Calculated properties

RPBE ΔSCF on r2SCAN+rVV10 geometries predicts that a surface Ir atom (bonded to 9 Ir, and to F of the adsorbate; 1.2 Å below the adsorbate-free surface's top heavy atom; one of 3 alike) beside reacted NF3 (split into NO (with O from the slab, with no bond to the surface) and 3 × F (on Ir)) on Ir(111) slab with a p(2×2) array of O adatoms in threefold fcc positions (¼ monolayer) (coverage 0.98 × 10¹⁴ cm⁻²) (remark: its lab check passed, but had no case like this; other products may be lower) has a BE(Ir 4f7/2) relative to the Fermi edge with single-line experimental calibration of 60.84 eV and a ΔBE(Ir 4f7/2) vs. the substrate peak of 0.03 eV.